At the r2SCAN+rVV10 level, InGe2SbTe5 (space group P3m1) shows an average volume per atom of 30 Å³ per atom.

When TaAl (phase not stated) is measured, the formation enthalpy is -19.2 kcal/mol (298 K). According to r2SCAN, TaAl (space group Cmmm) has a formation enthalpy of -0.3 eV per atom.